First-principles data

When Hf6IrIn2 (space group P-62m, no. 189) is calculated with DFT (r2SCAN), the In-site Vzz is 17.3 ×10²¹ V/m², the asymmetry parameter η of the In EFG tensor is 0.00, the In quadrupolar coupling constant CQ (absolute value) is 323 MHz and the highest nuclear quadrupole resonance frequency of indium is 53.9 MHz.
When Sc3IrGa3Sn2 (space group P-62m) is calculated with DFT (r2SCAN), the density of states at the Fermi energy is 0.26 per eV per atom.
When 12R-PbI2 (space group R-3m) is calculated with r2SCAN+rVV10, the hole effective mass in the ab plane is 1.3 m₀ and the m*h,∥c is 0.81 m₀.
We ran r2SCAN+rVV10 on KHgI (space group P4/nmm) and found that its ΔE(VB1–VB2) is 1.09 eV.